Calculated properties

## Ba$_{3}$Ru$_{2}$O$_{9}$ in R$\bar{3}$c, no. 167
r2SCAN results
atomic volume: 14.4 Å^3/atom

## ScPdGa in Pnma, no. 62
r2SCAN results
r2SCAN square-wire resistivity ρ (w = 8 nm, T = 300 K, any SOC correction included): 44.7 μΩ-cm
Drude relaxation time at room temperature (r2SCAN, with any spin-orbit correction): 5.6 fs
r2SCAN Ziman electron-phonon resistivity at 77 K, SOC-corrected where applicable: 8.57 μΩ-cm
plasma frequency (r2SCAN, with any SOC correction): 4.65 eV
phonon-limited TCR at room temperature (r2SCAN, including any SOC correction): 0.345 % per K
maximum-to-minimum directional resistivity ratio from r2SCAN with any spin-orbit coupling correction: 1.35

## Aurivillius-phase calcium bismuth tantalate in Cmc2$_{1}$, no. 36
G₀W₀@r²SCAN, with spin-orbit coupling where it matters, at 300 K results
G0W0 hole density-of-states effective mass: 6.95 m_e

## MgPtSn$_{2}$ in Cmcm, no. 63
r2SCAN results
atomic volume: 21.4 Å^3/atom

## Fe$_{5}$B$_{3}$ in I4/mcm, no. 140, (105)-oriented surface
r2SCAN results
γ$_{surf}$: 2.79 J m⁻²

## Chevrel-phase Mo$_{3}$S$_{4}$
r2SCAN results
elastic shear modulus: 29 GPa
elastic modulus: 76 GPa

## PdAu$_{4}$ in C2/m, no. 12
r2SCAN results
net magnetization: 0.00 μB/atom

## SrMg$_{3}$Ga$_{2}$ in C2/m, no. 12
r2SCAN results
intermediate-to-maximum principal plasma frequency ratio: 0.90
α$_{sol}$ (flat surface): 38 %
negative of the ratio of the real to the imaginary part of the permittivity at 1064 nm: 0.06
optical reflectivity at a wavelength of 1064 nm: 62 %
ΔR between polarizations at 1064 nm: 11 points

## Bi$_{2}$O$_{2}$S (bismuth oxysulphide) in I4/mmm, no. 139, (001)-oriented surface
r2SCAN results
ionization energy: 5.83 eV

## Cu$_{6}$InO$_{8}$ in Fm$\bar{3}$m, no. 225
r2SCAN results
E$_{f}$: -0.91 eV per atom

## Zr$_{3}$SiO$_{8}$ in I$\bar{4}$2m, no. 121, (110)-oriented surface
LDA results
γ$_{surf}$: 1.67 J m⁻²

## Ge2SiSb3 in C2/m, temperature: 300
HSE06+D3 results
HSE06 BTE lattice thermal conductivity κ$_{L}$ in the best-conducting direction at room temperature: 12.49 W m⁻¹ K⁻¹
HSE06-BTE average κ$_{lat}$ at room temperature with no isotope scattering: 7.76 W m⁻¹ K⁻¹
proportion of heat-carrying phonon scattering due to 4-phonon interactions at room temperature (Peierls-Boltzmann equation, HSE06 hybrid functional): 7.0 %
phonon MFP at 50% of cumulative κ$_{L}$ at room temperature from the HSE06 Boltzmann transport equation: 60.3 nm
a-axis lattice thermal conductivity at room temperature (BTE, HSE06): 4.50 W m⁻¹ K⁻¹
HSE06 phonon thermal conductivity in the b direction at room temperature from Boltzmann transport theory: 12.49 W m⁻¹ K⁻¹

## RbCuHfTe3 in Cmcm
HSE06 results
net magnetization: 0.00 μB/atom

## HfGe2 in Cmcm
r2SCAN results
mean interband contribution to Im ε between 800 and 2500 nm: 35.6
mean absorption cross section per unit volume of a small sphere in water at wavelengths from 700 to 1350 nm: 3.6 μm² per μm³
mean absorption cross section per unit volume of a small sphere in water at wavelengths from 400 to 700 nm: 10.5 μm² per μm³

## Pr4Ge2I3 in P-3m1
rev-vdW-DF2 results
atomic volume: 33.6 Å^3/atom

## YCu$_{2}$P$_{2}$ in P$\bar{3}$m1, no. 164, (10$\bar{1}$2)-oriented surface
r2SCAN results
WF: 4.68 eV

## Al$_{10}$Si$_{2}$O$_{19}$ in Pm, no. 6
r2SCAN results
mass per unit volume: 3.02 g/cm^3
energy relative to competing phases: 75 meV/atom
cohesive energy (E$_{coh}$): 6.38 eV per atom
experiment: Al5SiO9.5 (alloy, mullite, Pbam): density = 3.1 g/cm³ (single crystal, 298 K)

## Sc$_{6}$FeAs$_{2}$ in P$\bar{6}$2m, no. 189, (11$\bar{2}$0)-oriented surface
r²SCAN+rVV10 results
γ$_{surf}$: 1.27 J m⁻²

## Nb$_{5}$Sb$_{4}$ in I4/m, no. 87
r²SCAN+rVV10, from the optical spectrum results
Drude plasma energy ħω_p: 2.76 eV

## Bi$_{3}$Se$_{2}$S$_{2}$ in C2/m, no. 12
r²SCAN, with independent particles results
extinction coefficient k of the film at 193 nm: 1.85
film refractive index at 193 nm: 0.90
absorber thickness for OD = 3 at λ = 193 nm: 62 nm

## Ba₂NiRuO₆ in #225
r²SCAN, with independent particles results
extinction coefficient k of the film at 193 nm: 0.52
film refractive index at 193 nm: 1.58
absorber thickness for OD = 3 at λ = 193 nm: 206 nm

## Zr$_{3}$CoSi$_{3}$ in C2/m, no. 12
r2SCAN results
compression modulus: 156 GPa

## SrZn2O3 in P212121
r2SCAN results
E$_{f}$: -1.95 eV per atom

## Al7BN8 in Cm, (021) surface
r2SCAN results
γ$_{surf}$: 2.15 J m⁻²

## Zr$_{5}$Sb$_{3}$O in P6$_{3}$/mcm, no. 193, (11$\bar{2}$2)-oriented surface
r2SCAN results
γ$_{surf}$: 0.96 J m⁻²

## AgAlSeS in Cc, no. 9
HSE06+D3 results
atomic volume: 22.0 Å^3/atom

## monoclinic hafnium dioxide in P2$_{1}$/c, no. 14, gap: G0W0
MPB, on r²SCAN+U with the gap of G₀W₀@r²SCAN results
lower wavelength bound of a waveguide's anomalous-dispersion regime: 482 nm

## Sc$_{3}$Zn$_{3}$N in Fd$\bar{3}$m, no. 227
r2SCAN results
net magnetization: 0.00 μB/atom

## Ag2InAlSe4 in I-4
strained cells' levels (r²SCAN, without spin-orbit coupling) results
deformation potential Ξ of the conduction band: 4.4 eV

## SmCuSb$_{2}$ in P4/nmm, no. 129
PBEsol results
compression modulus: 80 GPa

## AgCuCdSiTe$_{4}$ in I$\bar{4}$, no. 82, temperature: 600, carriers: electrons, doping: 19
r²SCAN's bands with HSE06's correction to the gap (with spin-orbit coupling) results
calculated electronic band gap E$_{g}$ with SOC included: 0.95 eV

## Sr$_{5}$Sn$_{2}$As$_{6}$ in Pbam, no. 55
r2SCAN results
calculated Kane energy E$_{P}$ of the lowest direct interband transition: 0.33 eV